Calculated properties

Compound, Symmetry, lab value, Theory, Result
Bi2O3, "Cmce, no. 64", "Bi2O3 (monoclinic, P21/c): formation enthalpy = -574 kJ/mol (298 K)", HSE, heat of formation -1.06 eV/atom
Ag8SF6, "R-3, no. 148", -, r²SCAN, bulk modulus K 72 GPa
InS, "Pnnm, no. 58", -, "a model fitted to full electron-phonon transport (PBEsol, on bands fitted to HSE06's)", "highest direction-averaged hole power factor (PF), modeled by a fit to full matrix elements 8.4 μW/(cm K²)"
breyite (CaSiO3), -, "density = 2.899 g/cm³ (pseudowollastonite (triclinic), 298 K)", r²SCAN, ρ 3.08 g/cc; decomposition energy (negative if stable) 14 meV atom⁻¹; cohesion energy 6.32 eV/atom